First-principles data

r2SCAN+D3(BJ) predicts that triclinic C₄N₅Se₃ (P1̄) ((001) biaxial strain, ε = +1%) (remark: doubtful: the average over energy may be far from the value at the Fermi level itself, and can even change the other way) has a density of states within about 0.4 eV of the Fermi energy of 0.190 states/eV per atom.